DFT results

According to optB86b-vdW, rhombohedral ReRu in R$\bar{3}$m has a theoretical band gap of 0.00 eV.